cubic Yb4Bi3 [I-43d], neutral ytterbium antisite on the bismuth site (Yb_Bi), ytterbium-rich, 28 atoms/cell; HSE06 (remark: doubtful: it includes the strain energy of another functional's geometry); E_f: -0.06 eV
BaAu2Ga2 [P4/nmm], neutral Ba vacancy, 40-atom cell, from the pure elements; SevenNet-l3i5 (machine-learned potential); E_f: 2.70 eV
tetragonal GeSi2 [P-4m2], neutral silicon vacancy (V_Si) (site 2 of 5), silicon-rich, 48 atoms/cell; PET-MAD-S 1.6 (machine-learned potential); E_f: 3.26 eV
rhombohedral K2H6SnO6 [R-3], neutral tin vacancy (V_Sn), vs. pure elements, 60 atoms/cell; HSE06; E_f: 8.36 eV
tetragonal Cr2Rh3 [I4/mmm], neutral interstitial oxygen atom (O_i), chromium-rich, 25 atoms/cell; r²SCAN; E_f: -1.44 eV
tetragonal Ta4CoAl [P4/mcc], neutral cobalt antisite on the aluminum site (Co_Al), vs. pure elements, 24 atoms/cell; optPBE-vdW (remark: doubtful: it includes the strain energy of another functional's geometry); E_f: -0.05 eV
orthorhombic Zn7S6Se [Imm2], neutral selenium antisite on the sulfur site (Se_S) (site 2 of 3), vs. pure elements, 28 atoms/cell; r²SCAN; E_f: 0.35 eV
Pt4CuSe8 [R-3m], neutral Pt interstitial, 26-atom cell, from the pure elements; r2SCAN+SOC (remark: doubtful: it includes the strain energy of another functional's geometry); E_f: 0.83 eV
triclinic BaSr2CrF8 [P-1], neutral strontium vacancy (V_Sr), vs. pure elements, 36 atoms/cell; PBEsol; E_f: 4.61 eV
tetragonal ordered LaZn2In0.5Ga1.5 [P-4m2], neutral zinc vacancy (V_Zn) (site 1 of 3), vs. pure elements, 30 atoms/cell; r²SCAN; E_f: 1.48 eV
trigonal Nb6Mn3O11 [P-3m1], neutral interstitial argon atom (Ar_i), vs. pure elements, 40 atoms/cell; HSE06 (remark: not the ground state; doubtful: it includes the strain energy of another functional's geometry); E_f: 5.62 eV
AuCuSn3 [P-1], neutral Sn vacancy (5-fold site), 30-atom cell, from the pure elements; r²SCAN (remark: doubtful: it includes the strain energy of another functional's geometry); E_f: 0.15 eV
orthorhombic VBr2I [Cmcm], neutral bromine vacancy (Vac_Br), vs. pure elements, 32 atoms/cell; r2SCAN+D3(BJ)-ATM; E_f: 1.96 eV
monoclinic Y4C2Te [P2_1/m], neutral tellurium vacancy (V_Te), vs. pure elements, 28 atoms/cell; vdW-DF2 (remark: doubtful: it includes the strain energy of another functional's geometry); E_f: 3.13 eV
rhombohedral ordered Ba0.5Sr0.5Zn [R3m], neutral zinc self-interstitial (Zn_i), vs. pure elements, 28 atoms/cell; PET-OMat-S (machine-learned potential); E_f: -0.02 eV
monoclinic ScHf2ZrN4 [P2/m], neutral nitrogen vacancy (V_N) (next to 3 Hf, 1 Sc and 2 Zr), vs. pure elements, 32 atoms/cell; r2SCAN+SOC (remark: doubtful: it includes the strain energy of another functional's geometry); E_f: 3.79 eV
tetragonal TaMo2 [P4/mmm], neutral molybdenum vacancy (V_Mo) (next to 8 Mo), tantalum-rich, 24 atoms/cell; LDA (remark: doubtful: it includes the strain energy of another functional's geometry); E_f: 4.45 eV
tetragonal YInAl2N4 [I-4], neutral interstitial hydrogen atom (H_i), vs. pure elements, 40 atoms/cell; MACE-MPA-0 (machine-learned potential); E_f: 0.16 eV
ordered PtS1.5Se0.5, neutral sulfur vacancy (V_S) (site 1 of 3) in a sheet, vs. pure elements, 36 atoms/cell; r²SCAN; E_f: 2.09 eV
orthorhombic Mg2AgF5 [Cmcm], neutral interstitial oxygen atom (O_i), vs. pure elements, 48 atoms/cell; SevenNet-l3i5 (machine-learned potential); E_f: 2.50 eV
rhombohedral Pd4Ni [R-3m], neutral nickel vacancy (V_Ni), palladium-rich, 35 atoms/cell; r²SCAN; E_f: 1.21 eV
monoclinic MgCdZn4O6 [Pm], neutral oxygen vacancy (V_O) (site 4 of 6), vs. pure elements, 24 atoms/cell; r²SCAN; E_f: 2.81 eV
rhombohedral CsYIn2Br6 [R3], neutral indium vacancy (V_In) (site 2 of 2), vs. pure elements, 30 atoms/cell; r2SCAN+D3(BJ); E_f: 0.44 eV
trigonal PdNi2InSb [P3m1], neutral indium vacancy (V_In), vs. pure elements, 30 atoms/cell; optPBE-vdW (remark: doubtful: it includes the strain energy of another functional's geometry); E_f: 2.28 eV
trigonal ScPtZn [P31m], neutral zinc vacancy (V_Zn), vs. pure elements, 27 atoms/cell; MACE-MPA-0 (machine-learned potential); E_f: 1.37 eV
orthorhombic Zr3NbC4 [Cmmm], neutral carbon vacancy (V_C) (next to 1 Nb and 5 Zr), vs. pure elements, 32 atoms/cell; MS-B86bl (remark: doubtful: it includes the strain energy of another functional's geometry); E_f: 0.89 eV
tetragonal Au12Ag3Cu [P4/mmm], neutral copper antisite on the silver site (Cu_Ag) (site 1 of 2), vs. pure elements, 32 atoms/cell; r²SCAN; E_f: 0.22 eV
tetragonal Mg2ScPd3 [P4/mmm], neutral palladium vacancy (V_Pd) (next to 8 Mg and 6 Pd), vs. pure elements, 48 atoms/cell; r2SCAN+D3(BJ); E_f: 1.72 eV
rhombohedral ordered In0.5Al0.5P0.125As0.875 [R3m], neutral aluminum vacancy (V_Al) (site 3 of 4), vs. pure elements, 48 atoms/cell; SevenNet-l3i5+D3(BJ) (machine-learned potential); E_f: 2.05 eV
tetragonal BaNi2SnSb [P4/nmm], neutral barium vacancy (V_Ba), vs. pure elements, 30 atoms/cell; optB88-vdW (remark: doubtful: it includes the strain energy of another functional's geometry); E_f: 3.09 eV
hexagonal Ga3N2As [P6_3mc], neutral gallium vacancy (V_Ga) (next to 3 N), vs. pure elements, 48 atoms/cell; WC (remark: doubtful: it includes the strain energy of another functional's geometry); E_f: 1.20 eV
tetragonal Pd7Au6Sn3 [P4/mmm], neutral tin vacancy (V_Sn) (next to 12 Pd), vs. pure elements, 32 atoms/cell; r²SCAN; E_f: 2.70 eV